Cp adsorbed on Si-terminated MnP-type RhSi(011) (axes b < a < c) by optB88-vdW//rev-vdW-DF2 (remark: the same calculation in rev-vdW-DF2 missed its lab check) → formation energy ΔEf with respect to gaseous CH4 and H2 4.95 eV
dmpd adsorbed on Ru(0001), dmpd: 2,4-dimethylpentadienyl by rev-vdW-DF2 (remark: this method missed its lab check) → formation energy ΔEf with respect to gaseous CH4 and H2 3.94 eV
interstitial F in a-InGaZnO4 at a reduced density of 4.75 g/cm³, averaged over sites, EF = CBM, ½F2 reference by HISS (remark: a learned potential made the glass; not checked against measurements) → formation energy of the defect in the -1 charge state -3.95 eV
adsorbed cyclo-CH(SiCl)CHCHCHCH on hexagonal MoSi2(10-11) with Si termination by RPBE//rev-vdW-DF2 (remark: the same calculation in rev-vdW-DF2 missed its lab check) → E_form using HCl, SiH4, CH4 and H2 gases as references 5.34 eV
Hf(HCl)(NH)Cl2/HfN(100) with mixed Hf/N termination by optB88-vdW//rev-vdW-DF2 (remark: the same calculation in rev-vdW-DF2 missed its lab check) → E_form using solid Hf and HCl, NH3 and H2 gases as references -6.71 eV
Ta(NH3)I3 adsorbate on an ε-TaN(10-11) slab with N termination by rev-vdW-DF2 (remark: this method missed its lab check; some starts fell apart, so it may be short-lived) → E_form using solid Ta and HI, NH3 and H2 gases as references -7.30 eV
Ta(cyclo[CCHCHCHCH])(CO)4 adsorbed on Al-terminated Al3Ta(110) by RPBE//rev-vdW-DF2 (remark: the same calculation in rev-vdW-DF2 missed its lab check) → E_form using solid Ta and CH4, H2O and H2 gases as references 14.79 eV
surface-bound CH2CHCH on silicon-terminated CoSi2(111) by RPBE//rev-vdW-DF2 (remark: the same calculation in rev-vdW-DF2 missed its lab check) → formation energy ΔEf with respect to gaseous CH4 and H2 3.79 eV
interstitial O near the interface of amorphous HfO2 on amorphous InGaZn4O7, 1.9 Å into the amorphous HfO2 from interface 1, bonded to 2 Hf + 1 O at charge +2, bonded to 4 Hf at charge -2, Fermi level at the VBM of amorphous InGaZn4O7, against O2 molecules by r²SCAN (remark: one site in one model; not checked against measurements) → formation energy, charge state +1 0.35 eV, formation energy, charge state 0 0.62 eV, formation energy, charge state -1 1.67 eV, formation energy, charge state -2 2.32 eV
F interstitial in an amorphous In-Ga mixed oxide (In:Ga = 1:2 by moles of metal), fluoride site in the -1 state, F bound to 2 In (2.10, 2.10 Å), EF at the CB edge, ref. ½F2 by DD-PBE0 (remark: a learned potential made the glass; not checked against measurements; one site in one model) → formation energy of the defect in the -1 charge state -3.72 eV
CH2CHCC_ads on molybdenum (321) by optB88-vdW//rev-vdW-DF2 (remark: the same calculation in rev-vdW-DF2 missed its lab check) → formation energy ΔEf with respect to gaseous CH4 and H2 2.68 eV
interstitial O in amorphous Ga-Zn oxide (Ga:Zn = 1:5), at a site where it rests at charge 0 as a peroxide ion, with O bonded to Ga at 1.94 Å, Zn at 2.05 Å, Zn at 2.23 Å, and O bonded to Zn at 1.97 Å, Zn at 2.14 Å, Fermi level at the conduction band minimum, against ½O2 by r²SCAN (remark: a learned potential made the glass; not checked against measurements, and a related check on crystals missed; one site in one model) → formation energy of the defect in the 0 charge state 0.76 eV, formation energy of the defect in the -2 charge state -1.12 eV